Calculated properties

At the r2SCAN level, V5Al (Cmmm, #65) (at 5 GPa) shows a distance from Al to its farthest first-shell neighbor of 3.022 Å and a (V − V0)/V0 of -2.643 %.
At the r2SCAN level, AlBNP (Pmm2, #25) shows a distance from Al to its farthest first-shell neighbor of 1.910 Å.
According to r2SCAN, YScAl2N4 (C2/m) (+4.5% biaxial strain in the (001) plane) (remark: doubtful: two programs disagree under PBEsol) has a distance from Al to its farthest first-shell neighbor of 2.303 Å.
According to r2SCAN, MgCuAl (Imma, #74) (at 5 GPa) has a distance from Al to its farthest first-shell neighbor of 2.558 Å and a (V − V0)/V0 of -4.819 %.
According to r2SCAN, AgAlTe2 (silver aluminum ditelluride) (Pmn2_1, #31) (+1.6% biaxial strain in the (100) plane) has a distance from Al to its farthest first-shell neighbor of 2.741 Å and a (100) out-of-plane strain of -1.423 %.
At the r2SCAN level, GaAl2As3 (Imm2, #44) (at 1 GPa) shows a distance from Al to its farthest first-shell neighbor of 2.447 Å and a (V − V0)/V0 of -1.286 %.
At the HSE06 level, CdAlSiN3 (P2_1, #4) (+3% biaxial strain in the (100) plane) shows a distance from Al to its farthest first-shell neighbor of 1.954 Å and a (100) out-of-plane strain of -1.875 %.
According to r2SCAN, Co2PtNiAlSi (I2_12_12_1, #24) has a distance from Al to its farthest first-shell neighbor of 2.443 Å.